Formula & Space group & Case & Method & net unpaired spin inside the atomic Voronoi polyhedron [electrons] & Atomic d spin population ρ_d (PAW sphere) [electrons] \\
\hline
monoclinic hafnium oxide & P2_1/c & Sn–W complex (Sn(Hf)–W(Hf)), charge -2, spin 1, about C1 symmetry, nucleus: Hf with 7 O at 2.06 to 2.26 Å, 3.39 Å from the atom with the most spin & HSE06 & 0.004 & 0.003 \\